Simulation summary

Calculations on ScYCTe (space group P6₃mc) with AM05 yield a N(E) within ~0.4 eV of EF of 0.228 states/eV per atom.
Calculations on a neutral N interstitial in YPdAs (space group P4/nmm) (24-atom cell) with HSE06 yield a N(E) within ~0.4 eV of EF of 0.213 states/eV per atom.
Calculations on a neutral vacancy on the Mn sublattice (7-fold site) in manganese selenide (space group R3̄m) (supercell size: 24 atoms) with r²SCAN (remark: not the ground state; doubtful: the average over energy may be far from the value at the Fermi level itself, and can even change the other way) yield a N(E) within ~0.4 eV of EF of 0.454 states/eV per atom.
Calculations on substitutional Li on the Zn site (site 2 of 3) in AlGa₃Zn₄Ca₂ (space group P4̄m2) (1/16 substitution) with r²SCAN yield a N(E) within ~0.4 eV of EF of 0.334 states/eV per atom.
With HSE06, we obtain for Co substituting for Pd (next to 2 Al, 7 Pd and 4 Sc) in Sc2Pd5Al (space group Pbam) (1 in 20) a N(E) within ~0.4 eV of EF of 0.388 states/eV per atom.
Calculations on TiHf₅N₅ (space group C2/m) with r²SCAN yield a N(E) within ~0.4 eV of EF of 0.383 states/eV per atom.
With optB88-vdW, we obtain for substitutional Ge on the Al site (next to 6 Ag and 4 Al) in Al₅Ag₇Y (space group C2) (1/10 substitution) a N(E) within ~0.4 eV of EF of 0.312 states/eV per atom.
Calculations on Ta₂₆CaC₂₇ (space group Fm3̄m) with HSE06 yield a N(E) within ~0.4 eV of EF of 0.243 states/eV per atom.
Calculations on a neutral Ga-on-Ru antisite (6-fold site) in Ga₈Ru₃Y₃ (space group C2/m) (supercell size: 28 atoms) with HSEsol yield a N(E) within ~0.4 eV of EF of 0.386 states/eV per atom.
With HSE03, we obtain for substitutional Co on the W site (6-fold site) in W₂As₃ (space group C2/m) (1/12 substitution) a N(E) within ~0.4 eV of EF of 0.281 states/eV per atom.
Calculations on substitutional Ge on the Al site (10-fold site) in Al₈Mn₄La (space group C2/m) (1/16 substitution) with LDA (remark: not the ground state) yield a N(E) within ~0.4 eV of EF of 0.635 states/eV per atom, a spin polarisation near the Fermi level of -36.40 %, a cell spin magnetic moment of 19.21 μB and a maximum site-projected spin moment of 2.698 μB.
Calculations on Al₈Rh₂Ir (space group P1) with SCAN yield a N(E) within ~0.4 eV of EF of 0.326 states/eV per atom.
Calculations on Mo2V2S7Se (space group P3m1) with LDA yield a N(E) within ~0.4 eV of EF of 0.329 states/eV per atom, a spin polarisation near the Fermi level of -11.20 % and a maximum site-projected spin moment of 0.781 μB.
With HSE12, we obtain for a neutral vacancy on the Pd sublattice in BiAuPdPt (space group F4̄3m) (supercell size: 32 atoms) (remark: doubtful) a N(E) within ~0.4 eV of EF of 0.287 states/eV per atom.
With GAM, we obtain for substitutional Au on the Ag site in AgRhBa₂N (space group P4/mmm) (1/6 substitution) a N(E) within ~0.4 eV of EF of 0.453 states/eV per atom.
With PBEsol, we obtain for VNb₂HfN₄ (space group P3m1) a N(E) within ~0.4 eV of EF of 0.322 states/eV per atom.